First-principles data

formula, space group, measured, theory, remark, net magnetic moment μ [μ_B/atom]
USi2, I4_1/amd, -, revPBE, in its own antiferromagnetic order, 0.00
filled skutterudite CeFe4P12, Im-3, -, HSEsol, -, 0.00
Ni2LuB2C, I4/mmm, -, PBE+D3, -, 0.00
NiPS3, C2/m, -, vdW-DF3-opt2, in its own antiferromagnetic order, 0.00
GaZr2, I4/mcm, -, B3LYP, -, 0.00
MnBr2, P-3m1, -, PBE+D3, D3 may have made this false; in its own antiferromagnetic order, 0.00
spinel CdCr2Se4, Fd-3m, "saturation moment per atom 0.849 μB (spinel, single crystal, 4.2 K, flux grown)", r²SCAN+rVV10, -, 0.86
Cr5B3, I4/mcm, -, DFT-LDA, -, 0.00
pyrite CoS2, -, "saturation moment per atom 0.27 μB (pyrite, given as unpaired electrons per Co, saturation magnetization)", vdW-DF2, -, 0.33
gamma′-AlNi3, Pm-3m, saturation moment per atom 0.0563 μB (magnetization measurement), BLYP, -, 0.18
half-Heusler BiPdGd, -, -, r²SCAN+D4, in its own antiferromagnetic order, 0.00
Co3S4, Fd-3m, -, vdW-DF3-opt2, -, 0.00
La3Si2, P4/mbm, -, vdW-DF3-opt2, -, 0.00
Cr2GeC MAX phase, P6_3/mmc, -, PBE+D3, in its own antiferromagnetic order, 0.00
marcasite FeTe2, -, -, r²SCAN-L, -, 0.00
Ir2Gd, Fd-3m, "saturation moment per atom 2.3 μB (MgCu2 type, 0 K)", revPBE, -, 2.34
MnV2O4, Fd-3m, "saturation moment per atom 0.3 μB (spinel, 4.2 K)", PBE+U, in its own antiferromagnetic order, 0.00
Ni2YB2C, I4/mmm, -, RPBE, -, 0.00
AlFe3, Fm-3m, saturation moment per atom 1.3 μB, MS2, in its own antiferromagnetic order, 0.00
pyrite-type MnTe2, -, -, r²SCAN0, in its own antiferromagnetic order, 0.00
Co2B, I4/mcm, "saturation moment per atom 0.507 μB (Al2Cu type, bulk magnetic measurements)", r²SCANh, -, 0.96
pyrite-type MnSe2, -, "MnSe2 (P-3m1): saturation moment per atom 1.3 μB (monolayer, film, approximate, MBE-grown on GaSe-seeded GaAs)", PBE+U, in its own antiferromagnetic order, 0.00
CsTi3Bi5, P6/mmm, -, r²SCAN+D4, -, 0.00
Pt2B, P6_3/mmc, -, rVV10, -, 0.00